Formula & Space group & Functional & ⟨q_Bader⟩(Ag) [e] & ⟨q_Bader⟩(Hg) [e] & ⟨q_Bader⟩(Te) [e] & ⟨q_Bader⟩(Br) [e] \\
\hline
HgAg2TeBr2 & Cmc21 & r2SCAN+rVV10 & 0.41 & 0.28 & -0.04 & -0.53 \\